Calculated properties

rev-vdW-DF2 predicts that subsurface N interstitial in Mo(111) (N coverage 9.7 atoms/nm² (5 per cell), most weakly bound atom at its most stable subsurface site within 2.15 Å of the surface, the rest staying adsorbed) (remark: the layer reconstructs the surface, and other reconstructions may be lower; metastable, as a structure with one of the layer's atoms under the surface lies lower) has a vertical offset of N above the highest atoms of the clean substrate of -2.34 Å, a distance from the nitrogen atom to its nearest molybdenum neighbor of 1.97 Å, a minimum separation between this N and the remaining N adatoms of 3.20 Å and a Bader charge of the nitrogen atom of -1.40 e.
rev-vdW-DF2 gives atomic nitrogen on Cu(100) (most favorable site of the most weakly adsorbed atom at a surface coverage of 10.2 N atoms per nm² (6 per supercell), the rest left on the surface) (remark: metastable, as a structure with two adatoms bonded lies lower) a vertical offset of N above the highest atoms of the clean substrate of 0.21 Å, a distance from the nitrogen atom to its nearest copper neighbor of 1.80 Å, a minimum separation between this N and the remaining N adatoms of 2.58 Å and a Bader charge of the nitrogen atom of -1.06 e.
rev-vdW-DF2 predicts that subsurface N interstitial in Ru(10-11) (N coverage of 1.5 atoms/nm², most favorable site at most 2.15 Å beneath the surface) has a vertical offset of N above the highest atoms of the clean substrate of -0.79 Å, a distance from the nitrogen atom to its nearest ruthenium neighbor of 1.86 Å and a Bader charge of the nitrogen atom of -0.92 e.